Calculated properties

Zn(ads) on Cu(111) | rev-vdW-DF2 | shortest Zn–Cu bond length between adsorbate and surface 2.47 Å